First-principles data

Crystal & Symmetry & Functional & Remark & Result \\
\hline
SrCu2O3 & Cmmm & r2SCAN+U+rVV10 & - & site magnetic moment (max.) 0.59 Bohr magnetons; volume magnetization μ_0M 0.00 T; energy of the lowest non-ferromagnetic order relative to the ferromagnetic state -168 meV per magnetic atom \\
PaMnC2 & P4/nmm & DFT (r2SCAN) & - & site magnetic moment (max.) 1.91 Bohr magnetons; volume magnetization μ_0M 0.45 T; Fermi-level spin polarization magnitude 46 %; energy of the lowest non-ferromagnetic order relative to the ferromagnetic state 8.4 meV per magnetic atom \\
Y3VO6 & R-3 & r2SCAN+U & the magnetic order is undecided & site magnetic moment (max.) 1.59 Bohr magnetons; volume magnetization μ_0M 0.17 T; energy of the lowest non-ferromagnetic order relative to the ferromagnetic state 0.0 meV per magnetic atom \\
Bi5Se8 & F-43m & r2SCAN+rVV10 & the magnetic order is undecided & site magnetic moment (max.) 0.08 Bohr magnetons; volume magnetization μ_0M 0.02 T; Fermi-level spin polarization magnitude 24 % \\
VFe9Co2Si4 & R-3m & DFT (r2SCAN) & - & site magnetic moment (max.) 2.78 Bohr magnetons; volume magnetization μ_0M 1.25 T; Fermi-level spin polarization magnitude 32 %; energy of the lowest non-ferromagnetic order relative to the ferromagnetic state 44 meV per magnetic atom \\
Cu2NiSnO4 & P2/m & r2SCAN+U & - & site magnetic moment (max.) 1.69 Bohr magnetons; volume magnetization μ_0M 0.00 T; energy of the lowest non-ferromagnetic order relative to the ferromagnetic state -4 meV per magnetic atom \\
Mn2FeSi6 & P4/mmm & DFT (r2SCAN) & - & site magnetic moment (max.) 0.74 Bohr magnetons; volume magnetization μ_0M 0.00 T; Fermi-level spin polarization magnitude 0.00 %; energy of the lowest non-ferromagnetic order relative to the ferromagnetic state -5 meV per magnetic atom \\
Ag2CrIO6 & R3 & DFT (r2SCAN) & - & site magnetic moment (max.) 2.35 Bohr magnetons; volume magnetization μ_0M 0.00 T; energy of the lowest non-ferromagnetic order relative to the ferromagnetic state -15 meV per magnetic atom \\
double perovskite bismuth iron chromium oxide & - & r2SCAN+U & - & site magnetic moment (max.) 3.93 Bohr magnetons; volume magnetization μ_0M 0.19 T; energy of the lowest non-ferromagnetic order relative to the ferromagnetic state -29 meV per magnetic atom \\
LiTiMoO4 & P4122 & r2SCAN+U & - & site magnetic moment (max.) 1.68 Bohr magnetons; volume magnetization μ_0M 0.00 T; energy of the lowest non-ferromagnetic order relative to the ferromagnetic state -129 meV per magnetic atom \\
V6CoGa & F4132 & DFT (r2SCAN) & the magnetic order is undecided & site magnetic moment (max.) 0.72 Bohr magnetons; volume magnetization μ_0M 0.00 T; Fermi-level spin polarization magnitude 0.00 %; energy of the lowest non-ferromagnetic order relative to the ferromagnetic state -2 meV per magnetic atom \\
Pr8Ni4O17 & C2 & DFT (r2SCAN) & 4f moments left out & site magnetic moment (max.) 1.42 Bohr magnetons; volume magnetization μ_0M 0.00 T; energy of the lowest non-ferromagnetic order relative to the ferromagnetic state -4 meV per magnetic atom \\
Sr2HfNbO6 & C2/m & DFT (r2SCAN) & the magnetic order is undecided & site magnetic moment (max.) 0.26 Bohr magnetons; volume magnetization μ_0M 0.00 T; Fermi-level spin polarization magnitude 0.00 %; energy of the lowest non-ferromagnetic order relative to the ferromagnetic state -11.5 meV per magnetic atom \\
Co4Fe8Te3Se9 & Pm & DFT (r2SCAN) & - & site magnetic moment (max.) 3.16 Bohr magnetons; volume magnetization μ_0M 0.00 T; energy of the lowest non-ferromagnetic order relative to the ferromagnetic state -213 meV per magnetic atom \\
NaLaMn2As2O & P4/nmm & DFT (r2SCAN) & - & site magnetic moment (max.) 3.92 Bohr magnetons; volume magnetization μ_0M 0.00 T; energy of the lowest non-ferromagnetic order relative to the ferromagnetic state -473 meV per magnetic atom \\
Pb2FeRuO6 & R3 & hybrid DFT (HSE06) & - & site magnetic moment (max.) 3.94 Bohr magnetons; volume magnetization μ_0M 0.00 T; energy of the lowest non-ferromagnetic order relative to the ferromagnetic state -65 meV per magnetic atom \\